First-principles data

When In3Ag3Ba (Pmmn) is calculated with r2SCAN, the imaginary part of the interband dielectric function at 0.5 eV is 90, the imaginary part of the interband dielectric function at 0.75 eV is 63, the imaginary part of the interband dielectric function at 1 eV is 48, the imaginary part of the interband dielectric function at 1.25 eV is 34, the imaginary part of the interband dielectric function at 1.5 eV is 23 and the imaginary part of the interband dielectric function at 2 eV is 14.
When Pd4Mg4Ba3 (Immm) is calculated with r2SCAN, the imaginary part of the interband dielectric function at 0.5 eV is 47, the imaginary part of the interband dielectric function at 0.75 eV is 40, the imaginary part of the interband dielectric function at 1 eV is 28, the imaginary part of the interband dielectric function at 1.25 eV is 23, the imaginary part of the interband dielectric function at 1.5 eV is 20 and the imaginary part of the interband dielectric function at 2 eV is 12.
When IrLi (P-6m2) is calculated with r2SCAN, the imaginary part of the interband dielectric function at 3 eV is 12 and the imaginary part of the interband dielectric function at 5 eV is 5.5.
When AgCu3Y2Ge4 (P-4m2) is calculated with r2SCAN, the imaginary part of the interband dielectric function at 3 eV is 15 and the imaginary part of the interband dielectric function at 5 eV is 8.8.
When CuNiMgSc (F-43m) is calculated with r2SCAN, the imaginary part of the interband dielectric function at 0.5 eV is 119, the imaginary part of the interband dielectric function at 0.75 eV is 26, the imaginary part of the interband dielectric function at 1 eV is 12, the imaginary part of the interband dielectric function at 1.25 eV is 7.2, the imaginary part of the interband dielectric function at 1.5 eV is 7.1 and the imaginary part of the interband dielectric function at 2 eV is 8.8.
We ran r2SCAN on SrNi2RuGa4 (R-3m) and found that its imaginary part of the interband dielectric function at 0.5 eV is 26, its imaginary part of the interband dielectric function at 0.75 eV is 30, its imaginary part of the interband dielectric function at 1 eV is 14, its imaginary part of the interband dielectric function at 1.25 eV is 21, its imaginary part of the interband dielectric function at 1.5 eV is 25 and its imaginary part of the interband dielectric function at 2 eV is 16.
When La9Sb5O5 (P4/n) is calculated with r2SCAN+rVV10, the imaginary part of the interband dielectric function at 0.5 eV is 3.5, the imaginary part of the interband dielectric function at 0.75 eV is 1.9, the imaginary part of the interband dielectric function at 1 eV is 1.1, the imaginary part of the interband dielectric function at 1.25 eV is 1.3, the imaginary part of the interband dielectric function at 1.5 eV is 3.2 and the imaginary part of the interband dielectric function at 2 eV is 5.4.
We ran r2SCAN on BiGa4Zn (C2/m) and found that its imaginary part of the interband dielectric function at 0.5 eV is 69, its imaginary part of the interband dielectric function at 0.75 eV is 61, its imaginary part of the interband dielectric function at 1 eV is 63, its imaginary part of the interband dielectric function at 1.25 eV is 58, its imaginary part of the interband dielectric function at 1.5 eV is 51 and its imaginary part of the interband dielectric function at 2 eV is 45.
We ran r2SCAN on ZrSc2La (P4/mmm) and found that its imaginary part of the interband dielectric function at 0.5 eV is 79, its imaginary part of the interband dielectric function at 0.75 eV is 56, its imaginary part of the interband dielectric function at 1 eV is 39, its imaginary part of the interband dielectric function at 1.25 eV is 29, its imaginary part of the interband dielectric function at 1.5 eV is 28 and its imaginary part of the interband dielectric function at 2 eV is 22.
We ran r2SCAN on Au5Ba6Sb (Immm) and found that its imaginary part of the interband dielectric function at 3 eV is 4.0 and its imaginary part of the interband dielectric function at 5 eV is 5.1.
We ran r2SCAN on GaIr2MgBa2 (Ibam) and found that its imaginary part of the interband dielectric function at 3 eV is 14 and its imaginary part of the interband dielectric function at 5 eV is 3.4.
We ran r2SCAN on CuHoAs2 (P4/nmm) and found that its imaginary part of the interband dielectric function at 3 eV is 13 and its imaginary part of the interband dielectric function at 5 eV is 7.8.